DFT-r2SCAN gives tetragonal ScNbO4 (space group P-42_1m) a volume per atom of 12 Å³/atom.